CdCl2-type CoCl₂ was studied in optB86b-vdW, where its formation energy equals -0.74 eV per atom. In the lab, it shows a formation enthalpy of -312.5 kJ/mol, or -1.08 eV/atom (hexagonal, 298 K).